When AgAuPt2 (No. 25) is calculated with DFT (r2SCAN), the electronic DOS in a window of about ±0.2 eV centered on the Fermi energy is 0.432 states/eV per atom and the average band velocity magnitude at E_F is 7.518 10⁵ m/s.
When Pt3CoGe4 (No. 6) (+1.6% biaxial strain in the (010) plane, other dimensions held) is calculated with DFT-PBE, the electronic DOS in a window of about ±0.2 eV centered on the Fermi energy is 0.387 states/eV per atom, the energy relative to the unstrained structure is 7.606 meV per atom and the average in-plane stress (tensile positive) is 4.731 GPa.
We ran optB88-vdW on V2ScN2Br (No. 187) and found that its electronic DOS in a window of about ±0.2 eV centered on the Fermi energy is 0.761 states/eV per atom.
We ran RPBE on Pt3Pd3GeSi2 (No. 174) (on the lattice of Pd3Ni3GeSi2) and found that its electronic DOS in a window of about ±0.2 eV centered on the Fermi energy is 0.161 states/eV per atom.
When body-centered cubic tungsten (-3% biaxial strain in the (001) plane) is calculated with DFT (r2SCAN), the electronic DOS in a window of about ±0.2 eV centered on the Fermi energy is 0.420 states/eV per atom, the average band velocity magnitude at E_F is 8.914 10⁵ m/s, the energy relative to the unstrained structure is 57.57 meV per atom and the average in-plane stress (tensile positive) is -20.83 GPa.
When GeSi3 (C2) is calculated with SCAN, the electronic DOS in a window of about ±0.2 eV centered on the Fermi energy is 0.059 states/eV per atom.
We ran DFT (LDA) on GaCoHf (No. 189) (-4.5% biaxial strain in the (10-10) plane, other dimensions held) and found that its electronic DOS in a window of about ±0.2 eV centered on the Fermi energy is 0.633 states/eV per atom.
We ran DFT-PBEsol on GeSi6C (No. 6) (+2.4% uniaxial strain along [010], other dimensions held) and found that its electronic DOS in a window of about ±0.2 eV centered on the Fermi energy is 0.088 states/eV per atom, its energy relative to the unstrained structure is 5.227 meV per atom and its axial stress under uniaxial loading (tensile positive) is 4.104 GPa.
When In (Fm-3m) is calculated with rev-vdW-DF2, the electronic DOS in a window of about ±0.2 eV centered on the Fermi energy is 0.433 states/eV per atom and the average band velocity magnitude at E_F is 14.46 10⁵ m/s.
We ran DFT (LDA) on Mg2LiGe (No. 225) (on the lattice of LiAg2Ge) and found that its electronic DOS in a window of about ±0.2 eV centered on the Fermi energy is 0.429 states/eV per atom and its average band velocity magnitude at E_F is 7.692 10⁵ m/s.
We ran DFT (r2SCAN) on ordered Sn0.4Si0.6 (No. 44) (remark: doubtful) and found that its electronic DOS in a window of about ±0.2 eV centered on the Fermi energy is 0.051 states/eV per atom.
We ran DFT (LDA) on Ni2RhFe (No. 225) (remark: doubtful: a missing or small moment may come from starting with too little spin, or none) and found that its electronic DOS in a window of about ±0.2 eV centered on the Fermi energy is 1.609 states/eV per atom and its average band velocity magnitude at E_F is 2.611 10⁵ m/s.
We ran DFT-PBE on β-MgAgSb (No. 129) and found that its electronic DOS in a window of about ±0.2 eV centered on the Fermi energy is 0.297 states/eV per atom.
We ran DFT (LDA) on ZrPdSi2 (P4/mmm) (on the lattice of ZrNiSi2) and found that its electronic DOS in a window of about ±0.2 eV centered on the Fermi energy is 0.410 states/eV per atom and its average band velocity magnitude at E_F is 5.549 10⁵ m/s.
We ran DFT-PBE on Zr4Sn2CN (P-3m1) and found that its electronic DOS in a window of about ±0.2 eV centered on the Fermi energy is 0.406 states/eV per atom.
We ran r2SCAN+rVV10 on ReSnSe2Te2 (No. 6) (remark: doubtful: the average over energy may be far from the value at the Fermi level itself, and can even change the other way) and found that its electronic DOS in a window of about ±0.2 eV centered on the Fermi energy is 0.435 states/eV per atom.